compound	system	functional	remark	Ta 4f7/2 core-level shift with respect to the substrate line [eV]
clean (100) facet of the cubic polymorph of TaN (distorted structure)	surface Ta atom (bonded to 5 N, and to P of the adsorbate; 0.6 Å below the adsorbate-free surface's top heavy atom) beside intact adsorbed PH3, 0.65 nm⁻² coverage	PBEsol ΔSCF on r2SCAN+rVV10 geometries	its lab check passed, but had no case like this; the thin slab distorts; the surface is metastable, as it has a lower form; the slab is probably too thin, so it may be 0.4 eV off	-0.25